Simulation summary

1. WMoO6 (P4/mmm), P4/mmm-ordered, unlike-pair fraction 67%: PW91 (remark: doubtful: it includes the strain energy of another functional's geometry) total-energy difference E − E(ordered Fm-3m) -1.758 meV/atom
2. MgPb2TeO6 (P4/mmm), P4/mmm-ordered, unlike-pair fraction 33%: LAK (remark: doubtful: it includes the strain energy of another functional's geometry) total-energy difference E − E(ordered Fm-3m) 141.8 meV/atom